DFT results

At the HSE06 hybrid DFT level, CuBe₂GaTe₄ in I4̄2m shows a theoretical band gap of 1.63 eV.

According to r2SCAN+rVV10, Ag3Sn2 in Pnma has a density of 8.96 g/cm³, an energy above competing phases of 65 meV/atom, a cohesive energy of 3.22 eV/atom and a states at Fermi level of 0.35 per eV per atom.